{"formula": "monoclinic HfO2", "sg": "P21/c", "case": "Br on O's site, on the O site with 3 Hf neighbours at a mean 2.08 Å, net spin 0 μB at charge +5 and 1 μB at charge +4", "xc": "DD-r²SCAN", "remark": "it has rearranged away from the named sites; a lower electronic state was found; one charge is never the lowest (negative U); an unsure charge correction; such values missed their lab check", "vertical emission energy for radiative electron capture at charge state +5 [eV]": 3.75}